First-principles data

a-InGaZnO4 (cooling rate 270 K/ps), In atom (neighbours O at 2.16, 2.23, 2.25, 2.32 and 2.34 Å; nearest metal Ga at 2.97 Å; 2.08 Å from the defect) with the most spin in its sphere at an O vacancy (charge +1; the missing O was bonded to 3 In and 1 Ga; nearest metals In at 2.1 Å, In at 2.3 Å, Ga at 2.7 Å, In at 2.8 Å and In at 3.6 Å); r²SCAN (remark: not checked against measurements; a learned potential made the glass; it may ionize in a larger cell; this method's Ga and In couplings were 30 to 70% too small in two measured radicals; the isotropic part lacks core polarization; this form is never the stable one in HSE06); A_iso(¹¹⁵In) 5102 MHz; principal hyperfine parameter Aii of ¹¹⁵In (smallest in magnitude) 5028 MHz; principal ¹¹⁵In hyperfine coupling constant of intermediate magnitude 5030 MHz; largest-magnitude principal value of the ¹¹⁵In hyperfine tensor 5247 MHz